DFT results

Crystal, Space group, Case, Method, Remark, Result
SrZr2Pt2, I4/mmm, "neutral Sr vacancy, 25-atom cell, from the pure elements", DFT (PBEsol), -, formation energy 2.67 eV
Ca2Ni4Al3Ga, C222, -, DFT (PBEsol), -, density 4.759 g/cm³; mean distance to the nearest neighbour 2.518 Å; lattice constant a 5.650 Å; lattice constant b 10.20 Å; lattice constant c 5.641 Å; mean distance from Ga to its 4 nearest neighbours 2.429 Å
monoclinic Rb2SiS3, "C2/m, no. 12", "Sn_Si defect, 1/6 substitution", HSE06 hybrid DFT, -, lattice constant a 13.63 Å; lattice constant b 6.947 Å; lattice constant c 9.817 Å; mean distance from the doped site to its 4 nearest neighbours 2.390 Å; change in volume per atom 2.124 %
monoclinic Mn2SnS6, "C2/m, no. 12", -, v2-sregTM, doubtful: the gap is so narrow that the bands may be inverted, hole mass (harmonic mean over directions) 1.013 m_e
triclinic InAl2As3, "P1, no. 1", -, DD-RSH-CAM, -, calculated widest gap near the Fermi level 1.701 eV; calculated gap between filled and empty levels 1.701 eV
orthorhombic La2OS2, "Cmc21, no. 36", -, DFT-LDA, -, calculated band gap 1.99 eV
tetragonal Mg2Sc3Hf, "P4/mmm, no. 123", -, vdW-DF-C09, -, calculated band gap 0.00 eV
orthorhombic BaLaSiGe, "Cmc21, no. 36", -, MACE-MPA-0 (machine-learned potential), -, formation energy -0.64 eV per atom
monoclinic Tl2ZrBr6 (110) surface, "C2/m, no. 12", 11.9 Å slab, HSE12, "doubtful: the cells may differ in a second way, such as a distortion that only some of them made, so their differences needn't come from the stated change", calculated smallest direct gap 4.194 eV
rhombohedral Ru2CoNi2Al3, "R3m, no. 160", "neutral Co_Ru defect (8-fold site), 32 atoms/cell", HSE03, -, density of states within about 0.4 eV of the Fermi level 0.287 states/eV per atom; spin polarisation near the Fermi level -8.10 %; net spin moment of the cell 13.91 μB; largest spin moment on one atom 2.321 μB
CrAl4, -, "(101) film, ~12 Å slab cut parallel to {215} of the tetragonal parent structure, with In occupying the outermost Al sites", DFT (PBEsol), -, density of states within about 0.2 eV of the Fermi level 0.568 states/eV per atom; largest spin moment on one atom 2.224 μB
cubic K2NaCrH6, "Fm-3m, no. 225", -, MACE-MPA-0+D3(BJ) (machine-learned potential), -, bulk modulus 25 GPa